DFT results

Task: estimate the HSE06 result for tetragonal AlZnHf2 in #123 (remark: doubtful: it includes the strain energy of another functional's geometry).
Answer: total-energy difference E − E_Pmmm 4.57 meV per atom

Task: estimate the PBEsol result for monoclinic AgKO2 in #12.
Answer: total-energy difference E − E_Pmmm 5.39 meV per atom, hole conductivity effective mass (directional harmonic mean) 1.681 m_0, modulus of rigidity (Hill average) 17.67 GPa, polycrystalline Young's modulus (Hill) 47.28 GPa and VRH Poisson's ratio 0.337